* MnGeCl4 (space group C2/m): rVV10 energy of formation -1.12 eV per atom
* LaMn2GeSi (space group I4mm): r2SCAN meta-GGA (remark: doubtful) elastic constant C44 74.39 GPa, Poisson's ratio (Hill average) 0.165, longitudinal speed of sound in a polycrystal 5.025 km/s, transverse speed of sound in a polycrystal 3.183 km/s, elastic Debye temperature 387.5 K
* TiCrIr6 (space group #187), Ni-for-Ir substitution (site 2 of 2), site fraction 1/18: r2SCAN+rVV10 substitution energy 0.48 eV
* A15 Nb3Sn, Ti-for-Sn substitution, site fraction 1/8: r2SCAN meta-GGA lattice constant a 5.294 Å, mean distance from the doped site to its 12 nearest neighbours 2.923 Å, change in volume per atom -0.585 %